optB88-vdW run on HfSSe (space group P-3m1, trigonal), ordered P-3m1 structure with 38% unlike-atom pairs finished: E − E(P3m1 order, 25% unlike pairs) = -3.132 meV/atom
PBE+U run on La₈Ni₂Cr₂O₁₇ (space group C2, monoclinic) finished: formation enthalpy = -3.22 eV/atom